Computed values

α-Al2O3(0001) hydroxylated to 15.3 bridging OH/nm², reaction O-H* + O-La(OH)2* → (O)2La(OH)* + H2O (condensation; following O-H* + LaCp3 → O-La(C5H5)2* + CpH and then O-La(C5H5)2* + H2O → O-La(C5H5)(OH)* + CpH and then O-La(C5H5)(OH)* + H2O → O-La(OH)2* + CpH; the grafted La is bonded to one O and two OH of the surface), lateral cell size 1.37 nm² by transition-state theory on HSE06-D3(BJ)//r2SCAN+rVV10 (remark: not checked against measurements; the products lie above the transition state) => log10 of the rate constant of crossing the barrier in s⁻¹ (100 °C) 5.0, log10 of the rate constant of crossing the barrier in s⁻¹ (200 °C) 6.6, log10 of the rate constant of crossing the barrier in s⁻¹ (300 °C) 7.6, log10 of the rate constant of crossing the barrier in s⁻¹ (400 °C) 8.3
3/4-ML F-covered GaN(0001) (ML = one F per top Ga), ligand transfer F* + SiCl4 → Cl* + SiFCl3, which hands Cl to a top Ga atom (originally bonded to 3 N and 3 F), A = 1.40 nm² per surface cell by transition-state theory on HSE06-D3(BJ)//r2SCAN+rVV10 (remark: r2SCAN+rVV10 missed its lab check on barriers; a higher saddle may lie on the way; a lower path may exist; other bonds change too; the polar slab has an unscreened field) => log10 of the rate constant of crossing the barrier in s⁻¹ (from the adsorbed state, 150 °C) 9.4, log10 of the rate constant of crossing the barrier in s⁻¹ (from the adsorbed state, 250 °C) 9.9, log10 of the rate constant of crossing the barrier in s⁻¹ (from the adsorbed state, 350 °C) 10.1
bare (10-10) surface of wurtzite ZnO, reaction SiH(NMe2)3 → SiH(NMe2)2* + NMe2* (dissociative adsorption), lateral cell area of 1.34 nm² by transition-state theory on rev-vdW-DF2//r2SCAN+rVV10 (remark: r2SCAN+rVV10 missed its lab check on barriers; a lower path may exist; crowded by its periodic images; the saddle may be that of another motion) => log10 of the rate constant of crossing the barrier in s⁻¹ (from the adsorbed state, 100 °C) 8.8, log10 of the rate constant of crossing the barrier in s⁻¹ (from the adsorbed state, 200 °C) 9.7, log10 of the rate constant of crossing the barrier in s⁻¹ (from the adsorbed state, 300 °C) 10.2, log10 of the rate constant of crossing the barrier in s⁻¹ (from the adsorbed state, 400 °C) 10.7
bare (-111) surface of monoclinic HfO2, reaction AlMe2* → AlMe* + Me* (further dissociation; following AlMe3 → AlMe2* + Me*; the grafted Al is bonded to two O of the surface), lateral cell size 1.31 nm² by transition-state theory on RPBE//r2SCAN+rVV10 (remark: not checked against measurements) => log10 of the rate constant of crossing the barrier in s⁻¹ (100 °C) -1.5, log10 of the rate constant of crossing the barrier in s⁻¹ (200 °C) 1.4, log10 of the rate constant of crossing the barrier in s⁻¹ (300 °C) 3.3, log10 of the rate constant of crossing the barrier in s⁻¹ (400 °C) 4.6
otherwise clean GaSb(110), reaction CH3* → CH2* + H* (decomposition of an adsorbed fragment; the group's H moves to a surface Ga atom that is two bonds from its site, and its C atom bonds to a surface Sb atom that is bonded to its site) at two bonded surface atoms (Ga-CH3 and Sb-H), 1.58 nm² cell by transition-state theory on r2SCAN+rVV10 (remark: this method missed its lab check on barriers; a structure isn't fully relaxed) => log10 of the rate constant of crossing the barrier in s⁻¹ (400 °C) -9.9, log10 of the rate constant of crossing the barrier in s⁻¹ (550 °C) -5.7, log10 of the rate constant of crossing the barrier in s⁻¹ (700 °C) -2.8
OH-terminated α-cristobalite SiO2(101), 4.9 single SiOH/nm², reaction O-SbCl2* + H2O + H2O → O-SbCl(OH)* + HCl + H2O (co-reactant's ligand exchange; following O-H* + SbCl3 → O-SbCl2* + HCl; the grafted Sb is bonded to one O of the surface), lateral cell area of 1.63 nm² by transition-state theory on r2SCAN+rVV10 (remark: this method missed its lab check on barriers; the products lie above the transition state; the saddle may be that of another motion) => log10 of the rate constant of crossing the barrier in s⁻¹ (from the adsorbed state, 100 °C) 4.1, log10 of the rate constant of crossing the barrier in s⁻¹ (from the adsorbed state, 200 °C) 5.7, log10 of the rate constant of crossing the barrier in s⁻¹ (from the adsorbed state, 300 °C) 6.7, log10 of the rate constant of crossing the barrier in s⁻¹ (from the adsorbed state, 400 °C) 7.4
otherwise clean GaAs(110), reaction H* + H* → H2(g) (recombinative desorption) at two bonded surface atoms (In-H and As-H), 1.35 nm² cell by transition-state theory on RPBE//r2SCAN+rVV10 (remark: r2SCAN+rVV10 missed its lab check on barriers; a higher saddle may lie on the way) => log10 of the rate constant of crossing the barrier in s⁻¹ (400 °C) 3.6, log10 of the rate constant of crossing the barrier in s⁻¹ (550 °C) 5.3, log10 of the rate constant of crossing the barrier in s⁻¹ (700 °C) 6.6
otherwise clean GaAs(110), reaction CH3* + H* → CH4(g) (recombinative desorption) at two bonded surface atoms (Ga-CH3 and Sb-H), 1.35 nm² cell by transition-state theory on HSE06-D3(BJ)//r2SCAN+rVV10 (remark: r2SCAN+rVV10 missed its lab check on barriers) => log10 of the rate constant of crossing the barrier in s⁻¹ (400 °C) 3.3, log10 of the rate constant of crossing the barrier in s⁻¹ (550 °C) 5.1, log10 of the rate constant of crossing the barrier in s⁻¹ (700 °C) 6.3
(0001) surface of β-Si3N4 covered by 6.0 NH2 and 6.0 NH per nm², reaction N-SiCl3* + NH2 → N-SiCl2(NH2)* + Cl (ligand's substitution by a radical; following N-H* + SiCl4 → N-SiCl3* + HCl; the grafted Si is bonded to one NH of the surface), lateral cell area of 1.50 nm² by transition-state theory on HSE06-D3(BJ)//r2SCAN+rVV10 (remark: not checked against measurements; its electronic state is in doubt) => log10 of the rate constant of crossing the barrier in s⁻¹ (from the start of the path, 300 °C) 7.7, log10 of the rate constant of crossing the barrier in s⁻¹ (from the start of the path, 400 °C) 8.2
bare (111)-oriented bixbyite Y2O3 surface, etch step *OH + *OH → *O + H2O(g) (H2O forming from OH and a neighbouring OH; once the site has reacted with 2 HBr), 1.94 nm² slab model by transition-state theory on rev-vdW-DF2//r2SCAN+rVV10 (remark: not checked against measurements; the initial surface may have a lower form; the products lie above the transition state; the saddle may be that of another motion) => log10 of the rate constant of crossing the barrier in s⁻¹ (25 °C) -21.9, log10 of the rate constant of crossing the barrier in s⁻¹ (250 °C) -6.7, log10 of the rate constant of crossing the barrier in s⁻¹ (600 °C) 1.3
hydroxylated hexagonal-phase La2O3 (0001) (OH coverage = 10.0 nm⁻²), reaction O-H* + O-ZrCl3* → (O)2ZrCl2* + HCl (later ligand exchange; following O-H* + ZrCl4 → O-ZrCl3* + HCl; the grafted Zr is bonded to one O and two OH of the surface), lateral cell area of 1.20 nm² by transition-state theory on rev-vdW-DF2//r2SCAN+rVV10 (remark: r2SCAN+rVV10 missed its lab check on barriers; a lower path may exist; may be largely strain; other bonds change too; the products lie above the transition state) => log10 of the rate constant of crossing the barrier in s⁻¹ (100 °C) -8.1, log10 of the rate constant of crossing the barrier in s⁻¹ (200 °C) -3.6, log10 of the rate constant of crossing the barrier in s⁻¹ (300 °C) -0.6, log10 of the rate constant of crossing the barrier in s⁻¹ (400 °C) 1.6
bare InAs(110), reaction AlMe3 → AlMe2* + Me* (dissociative adsorption), 1.57 nm² cell by transition-state theory on rev-vdW-DF2//r2SCAN+rVV10 (remark: r2SCAN+rVV10 missed its lab check on barriers) => log10 of the rate constant of crossing the barrier in s⁻¹ (from the adsorbed state, 300 °C) 8.3, log10 of the rate constant of crossing the barrier in s⁻¹ (from the adsorbed state, 400 °C) 9.0
otherwise clean (110)-oriented InSb surface, reaction C2H5* + H* → C2H6(g) (recombinative desorption) at two bonded surface atoms (In-C2H5 and Sb-H), lateral cell area of 1.80 nm² by transition-state theory on rev-vdW-DF2//r2SCAN+rVV10 (remark: r2SCAN+rVV10 missed its lab check on barriers) => log10 of the rate constant of crossing the barrier in s⁻¹ (300 °C) 3.1, log10 of the rate constant of crossing the barrier in s⁻¹ (400 °C) 4.6, log10 of the rate constant of crossing the barrier in s⁻¹ (500 °C) 5.7
otherwise chlorine-covered germanium (001)-(2×1) surface, reaction CH3* + H* → CH4(g) (recombinative desorption) at the two atoms of one dimer (Ge-CH3 and Ge-H), lateral cell area of 2.56 nm² by transition-state theory on RPBE//r2SCAN+rVV10 (remark: r2SCAN+rVV10 missed its lab check on barriers) => log10 of the rate constant of crossing the barrier in s⁻¹ (from the start of the path, 300 °C) -4.4, log10 of the rate constant of crossing the barrier in s⁻¹ (from the start of the path, 400 °C) -1.7, log10 of the rate constant of crossing the barrier in s⁻¹ (from the start of the path, 500 °C) 0.3
uncovered Co(0001) surface, reaction SiH2Cl* → SiH2* + Cl* (further dissociation; following SiH2Cl2 → SiH2Cl* + Cl*; the grafted Si is bonded to three Co of the surface), lateral cell area of 0.84 nm² by transition-state theory on r2SCAN+rVV10 (remark: not checked against measurements) => log10 of the rate constant of crossing the barrier in s⁻¹ (100 °C) 10.3, log10 of the rate constant of crossing the barrier in s⁻¹ (200 °C) 10.8, log10 of the rate constant of crossing the barrier in s⁻¹ (300 °C) 11.1, log10 of the rate constant of crossing the barrier in s⁻¹ (400 °C) 11.4
clean AlSb(110), reaction AsH2C(CH3)3(g) → AsHC(CH3)3* + H* (dissociative adsorption; AsHC(CH3)3 goes to the Al atom and H to the Sb atom) at two bonded surface atoms (bare Al and bare Sb), 1.61 nm² cell by transition-state theory on rev-vdW-DF2//r2SCAN+rVV10 (remark: r2SCAN+rVV10 missed its lab check on barriers) => log10 of the rate constant of crossing the barrier in s⁻¹ (from the adsorbed state, 400 °C) 4.7, log10 of the rate constant of crossing the barrier in s⁻¹ (from the adsorbed state, 550 °C) 6.2, log10 of the rate constant of crossing the barrier in s⁻¹ (from the adsorbed state, 700 °C) 7.3
bare InP(111)A(2×2) slab, reaction Ga(C2H5)3(g) → Ga(C2H5)2* + C2H5* (dissociative adsorption; Ga(C2H5)2 goes to the P atom and C2H5 to the In atom) at two bonded surface atoms (bare In and bare P), lateral cell area of 1.80 nm² by transition-state theory on ωB97M-V//r2SCAN+rVV10 (remark: r2SCAN+rVV10 missed its lab check on barriers) => log10 of the rate constant of crossing the barrier in s⁻¹ (from the adsorbed state, 400 °C) 10.6, log10 of the rate constant of crossing the barrier in s⁻¹ (from the adsorbed state, 550 °C) 10.9, log10 of the rate constant of crossing the barrier in s⁻¹ (from the adsorbed state, 700 °C) 11.1
clean Si(001)-2×1 with its outermost two layers replaced by Ge, reaction SiH4(g) → SiH3* + H* (dissociative adsorption) at the two atoms of one dimer (bare Ge and bare Ge), lateral cell area of 2.36 nm² by transition-state theory on HSE06-D3(BJ)//r2SCAN+rVV10 (remark: r2SCAN+rVV10 missed its lab check on barriers) => log10 of the rate constant of crossing the barrier in s⁻¹ (from the adsorbed state, 400 °C) 6.1, log10 of the rate constant of crossing the barrier in s⁻¹ (from the adsorbed state, 600 °C) 7.5
otherwise clean InN(10-10), reaction NH2* → NH* + H* (decomposition of an adsorbed fragment; the group's H moves to a surface N atom that is three or more bonds from its site, and its N atom bonds to a surface In atom that is two bonds from its site) at two bonded surface atoms (In-NH2 and N-H), 1.61 nm² cell by transition-state theory on rev-vdW-DF2//r2SCAN+rVV10 (remark: r2SCAN+rVV10 missed its lab check on barriers; the surface rearranged as it relaxed) => log10 of the rate constant of crossing the barrier in s⁻¹ (400 °C) 3.6, log10 of the rate constant of crossing the barrier in s⁻¹ (550 °C) 5.3, log10 of the rate constant of crossing the barrier in s⁻¹ (700 °C) 6.5
Si(100)-(2×1) with one Si–OH and one Si–H on every dimer (same-side OH ordering along the row), reaction O-H* + O-Sn(NMe2)3* → (O)2Sn(NMe2)2* + HNMe2 (later ligand exchange; following O-H* + Sn(NMe2)4 → O-Sn(NMe2)3* + HNMe2; the grafted Sn is bonded to one O of the surface), lateral cell size 1.18 nm² by transition-state theory on HSE06-D3(BJ)//r2SCAN+rVV10 with a CCSD(T) cluster correction (remark: r2SCAN+rVV10 missed its lab check on barriers; may be largely strain) => log10 of the rate constant of crossing the barrier in s⁻¹ (100 °C) 7.5, log10 of the rate constant of crossing the barrier in s⁻¹ (200 °C) 8.6, log10 of the rate constant of crossing the barrier in s⁻¹ (300 °C) 9.2, log10 of the rate constant of crossing the barrier in s⁻¹ (400 °C) 9.7
bare Al(111), reaction W(CO)6 → W(CO)5* + CO* (dissociative adsorption), 1.10 nm² cell by transition-state theory on r2SCAN+rVV10 (remark: this method missed its lab check on barriers) => log10 of the rate constant of crossing the barrier in s⁻¹ (from the adsorbed state, 300 °C) 9.1, log10 of the rate constant of crossing the barrier in s⁻¹ (from the adsorbed state, 400 °C) 9.3
δ-phase ZnCl2(100), ligand transfer Cl* + Hacac → acac* + HCl, which hands acac to a top Zn atom (originally bonded to 4 Cl), A = 1.82 nm² per surface cell by transition-state theory on HSE06-D3(BJ)//r2SCAN+rVV10 (remark: r2SCAN+rVV10 missed its lab check on barriers; a lower path may exist; the products lie above the transition state) => log10 of the rate constant of crossing the barrier in s⁻¹ (from the adsorbed state, 150 °C) -3.9, log10 of the rate constant of crossing the barrier in s⁻¹ (from the adsorbed state, 250 °C) -0.6, log10 of the rate constant of crossing the barrier in s⁻¹ (from the adsorbed state, 350 °C) 1.6
otherwise clean AlN(11-20), reaction C2H5* + H* → C2H6(g) (recombinative desorption) at two bonded surface atoms (Al-C2H5 and N-H), 1.07 nm² cell by transition-state theory on r2SCAN+rVV10 (remark: this method missed its lab check on barriers) => log10 of the rate constant of crossing the barrier in s⁻¹ (1100 °C) 7.8, log10 of the rate constant of crossing the barrier in s⁻¹ (1350 °C) 8.7, log10 of the rate constant of crossing the barrier in s⁻¹ (1600 °C) 9.3